Formula	Case	Functional	Remark	Result
short-circuited Pt(001)/PbTiO3(001)/Pt(001) capacitor with a tetragonal P4mm film	17 cation planes thick, ending in PbO, fcc Pt strained to fit the film, abrupt single-domain model, with Sr in place of all the outermost cations at its top interface, polarized toward the top interface	HSE06 band edges on the r²SCAN+rVV10 line-up	this method missed its lab check; carriers spilled into the film in r2SCAN+rVV10, so barriers and fields reflect a pinned band edge, not the interface	Schottky barrier for electrons ΦBn (P away from the contact) 1.60 eV; EC − EF at the interface that the polarisation points towards 0.16 eV; hole barrier Φh at the interface with negative bound polarization charge 1.27 eV; hole barrier height for polarization directed toward the interface 2.71 eV
the gas-phase dissociative electron attachment e⁻ + SiMe3(nPr) → SiMe3 + nPr⁻	-	B2GP-PLYP-D3(BJ)//ωB97X-D3(BJ)	not checked against measurements	0 K thermochemical threshold energy 3.85 eV